Calculated properties

HSE06+SOC predicts that electron carriers in Bi12TiO20 in I23 has a maximum power factor divided by relaxation time at room temperature of 6.5 ×10¹⁰ W/(m K² s), a maximum power factor divided by relaxation time at 600 K of 16 ×10¹⁰ W/(m K² s) and a maximum power factor divided by relaxation time at 900 K of 22 ×10¹⁰ W/(m K² s).
HSE06+SOC predicts that electrons in Ca2YNbO6 in P21/c has a maximum power factor divided by relaxation time at room temperature of 19 ×10¹⁰ W/(m K² s), a maximum power factor divided by relaxation time at 600 K of 42 ×10¹⁰ W/(m K² s) and a maximum power factor divided by relaxation time at 900 K of 56 ×10¹⁰ W/(m K² s).